| Formula | Symmetry | Case | Functional | Remark | Result |
|---|---|---|---|---|---|
| dimorphite (As4S3) | Pnma | -0.5% isotropic strain within the (001) plane | SevenNet-0+D3(BJ) (machine-learned potential) | doubtful: it relaxed to a cell whose proportions differ from the given one's by over 8% | energy relative to the unstrained cell 0.055 meV/atom; mean in-plane stress, positive in tension -0.075 GPa |
| K3TeO3F3 | R3 | -1.5% isotropic strain within the (0001) plane | DFT (r2SCAN) | - | energy relative to the unstrained cell 1.964 meV/atom; mean in-plane stress, positive in tension -1.055 GPa |
| TiAu4 | I4/m | +3% uniaxial strain along [110] | EAM (force field) | - | energy relative to the unstrained cell 2.468 meV/atom; uniaxial stress, positive in tension 1.465 GPa |
| RbPbBi | P6_3mc | +1% isotropic strain within the (11-20) plane | DFT (r2SCAN) | - | energy relative to the unstrained cell 0.835 meV/atom; mean in-plane stress, positive in tension 0.318 GPa |
| Sc3CoRh2Pt6 | C2/m | -3.6% biaxial strain in (001), no Poisson relaxation | PET-OMat-S (machine-learned potential) | - | energy relative to the unstrained cell 62.44 meV/atom; mean in-plane stress, positive in tension -20.00 GPa |
| MnFe2Ni | P4/mmm | +1.6% isotropic strain within the (001) plane | MEAM (force field) | - | energy relative to the unstrained cell 2.400 meV/atom; mean in-plane stress, positive in tension 1.946 GPa |
| Y2Cr2C3 | C2/m | -2% isotropic strain within the (001) plane | PET-OMat-S (machine-learned potential) | - | energy relative to the unstrained cell 8.305 meV/atom; mean in-plane stress, positive in tension -5.172 GPa |
| SrMgZnF6 | P312 | +1% biaxial strain in (0001), no Poisson relaxation | DFT (PBEsol) | - | energy relative to the unstrained cell 1.190 meV/atom; mean in-plane stress, positive in tension 1.728 GPa |
| Sn3Si2 | R-3m | +2% isotropic strain within the (0001) plane | GFN1-xTB (tight binding) | - | energy relative to the unstrained cell 7.257 meV/atom; mean in-plane stress, positive in tension 2.091 GPa |
| NiPt3Si8 | Pm-3m | +2.4% biaxial strain in (110), no Poisson relaxation | DFT (PBEsol) | doubtful | energy relative to the unstrained cell 16.78 meV/atom |
| beta-MoSi2 | - | [0001] axis strained uniaxially by -1.5% | DFT (r2SCAN) | - | energy relative to the unstrained cell 3.785 meV/atom; uniaxial stress, positive in tension -6.055 GPa |
| Mg2RhIn | Cmcm | applied [001]–[010] shear of +2.4% | PET-MAD-S 1.6 (machine-learned potential) | - | energy relative to the unstrained cell 0.782 meV/atom; shear stress 0.588 GPa |
| C3H6N8 | P-1 | +2% biaxial strain in (001), no Poisson relaxation | r²SCAN+D3(BJ) | - | energy relative to the unstrained cell 1.020 meV/atom; mean in-plane stress, positive in tension 0.904 GPa |
| wurtzite-derived ZnSiN2 | - | applied [100]–[010] shear of +3.6% | MACE-MPA-0 (machine-learned potential) | - | energy relative to the unstrained cell 5.260 meV/atom; shear stress 4.405 GPa |
| In5AlAs4Sb2 | Pmm2 | applied [010]–[100] shear of +1.8% | MACE-MPA-0+D3(BJ) (machine-learned potential) | - | energy relative to the unstrained cell 0.327 meV/atom; shear stress 0.197 GPa |
| 3R-LaCuO2 | - | -3% isotropic strain within the (11-20) plane | DFT (r2SCAN) | - | energy relative to the unstrained cell 20.33 meV/atom; mean in-plane stress, positive in tension -6.108 GPa |
| Bi2CN2O2 | P-3m1 | +2.4% isotropic strain within the (10-10) plane | DFT (PBEsol) | - | energy relative to the unstrained cell 7.708 meV/atom; mean in-plane stress, positive in tension 3.418 GPa |
| NaScAs2O7 | C2 | +2% isotropic strain within the (001) plane | BLYP | - | energy relative to the unstrained cell 3.988 meV/atom; mean in-plane stress, positive in tension 2.252 GPa |
| orthorhombic GeSe | - | +3% biaxial strain in (001), no Poisson relaxation | rev-vdW-DF2 | - | energy relative to the unstrained cell 8.262 meV/atom; mean in-plane stress, positive in tension 1.801 GPa |
| Ti3Re8Al | P3m1 | +3% isotropic strain within the (0001) plane | DFT (PBEsol) | - | energy relative to the unstrained cell 33.94 meV/atom; mean in-plane stress, positive in tension 11.23 GPa |
| Hf3PbO | Cmcm | -1% isotropic strain within the (010) plane | PET-OMAD-S (machine-learned potential) | - | energy relative to the unstrained cell 2.570 meV/atom; mean in-plane stress, positive in tension -2.328 GPa |
| orthorhombic BaCu2Se2 | - | -1.2% isotropic strain within the (001) plane | MACE-MPA-0 (machine-learned potential) | - | energy relative to the unstrained cell 1.854 meV/atom; mean in-plane stress, positive in tension -1.127 GPa |
| Mg5PdIn2 | I4/mmm | -1% isotropic strain within the (001) plane | DFT (PBEsol) | - | energy relative to the unstrained cell 1.171 meV/atom; mean in-plane stress, positive in tension -0.919 GPa |
| Hg2Cd3Se4Te | Imm2 | -1% isotropic strain within the (100) plane | SOGGA11 | - | energy relative to the unstrained cell 1.764 meV/atom; mean in-plane stress, positive in tension -0.661 GPa |
| Cd5HgS3Te3 | Cm | +0.8% biaxial strain in the (001) plane | DFT (PBEsol) | - | energy relative to the unstrained cell 0.592 meV/atom; mean in-plane stress, positive in tension 0.488 GPa |
| L10 CoPt | P4/mmm | [001] axis strained uniaxially by -0.5% | PET-OMat-S (machine-learned potential) | - | energy relative to the unstrained cell 0.177 meV/atom; uniaxial stress, positive in tension -0.835 GPa |
| rhombohedral BiAlO3 | - | [11-20] axis strained uniaxially by -2.4% | DFT (PBEsol) | - | energy relative to the unstrained cell 4.888 meV/atom; uniaxial stress, positive in tension -5.875 GPa |
| K2ZrTaO6 | Fm-3m | +1.5% isotropic strain within the (001) plane | SevenNet-l3i5 (machine-learned potential) | - | energy relative to the unstrained cell 6.571 meV/atom; mean in-plane stress, positive in tension 4.802 GPa |
| TiCoPtAl | F-43m | [001] axis strained uniaxially by +1.2% | EAM (force field) | - | energy relative to the unstrained cell -0.508 meV/atom; uniaxial stress, positive in tension -0.928 GPa |
| In6S7 | P2_1/m | -0.75% isotropic strain within the (001) plane | MACE-MPA-0 (machine-learned potential) | - | energy relative to the unstrained cell 0.628 meV/atom; mean in-plane stress, positive in tension -0.568 GPa |
| Ge2SeTe | - | 2D form, under an in-plane biaxial strain of +0.75% | DFT (PBEsol) | - | energy relative to the unstrained cell 0.740 meV/atom; mean in-plane stress, positive in tension 0.471 N/m |
| MgHg3S2Se2 | R3m | +2% isotropic strain within the (0001) plane | MS-B86bl | - | energy relative to the unstrained cell 5.673 meV/atom; mean in-plane stress, positive in tension 1.681 GPa |